formula & symmetry & system & functional & result & measured \\
\hline
CaMg$_{2}$NSb & P4/mmm & - & DD-r2SCANH with spin-orbit coupling & theoretical band gap 0.61 eV & - \\
BIn$_{3}$O$_{6}$ & R3 & - & an optimally tuned hybrid with spin-orbit coupling & theoretical band gap 3.15 eV & - \\
low-temperature monoclinic bismuth orthophosphate & - & - & r2SCAN, of the electrons alone, at long wavelengths & refractive index (RI) 2.043; double refraction 0.060 & - \\
Sn3SeS2 & P3 & - & r2SCAN & static dielectric constant κ 16.6 & - \\
Nb4N3 & P-3m1 & - & PBEsol & E$_{f}$ -1.05 eV/atom & - \\
KNa$_{2}$Nb$_{2}$O$_{14}$P$_{3}$ & Cc & - & r2SCAN & theoretical direct band gap 2.14 eV & - \\
MgPt$_{2}$ZnSn$_{2}$ intermetallic & P$\bar{4}$m2 & - & PBEsol & E$_{f}$ -0.55 eV/atom & - \\
zirconium cadmium telluride (Zr$_{2}$CdTe) & Fm$\bar{3}$m & wavelength: 633, thickness: 10 & PBEsol & C* 7; flat-surface solar absorptance 28 %; light transmittance τ$_{v}$ of a layer of thickness 10 nm under daylight illumination 29 %; bandwidth of hyperbolic dispersion 0.00 eV; ΔR between polarizations at 633 nm 0 points & - \\
CaMg$_{4}$In$_{5}$ intermetallic & P4/m & - & r2SCAN & bandwidth of hyperbolic dispersion 0.00 eV; C* 1; L* 90; red–green coordinate a* -1; b* 0.00; minimum plasma frequency over polarization directions 6.68 eV & - \\
rock salt lead monotelluride & Fm$\bar{3}$m & - & r2SCAN, of the electrons alone, at long wavelengths & double refraction 0.000; refractive index (RI) 4.847 & refractive index 5.48 (at 18520 nm) \\
Na2S2O5 & P21/m & - & r2SCAN & theoretical band gap 3.70 eV & - \\
Cu$_{3}$SbSe$_{4}$ & I$\bar{4}$2m & - & r2SCAN & electron-phonon resistivity at 300 K 74.9 μΩ·cm & - \\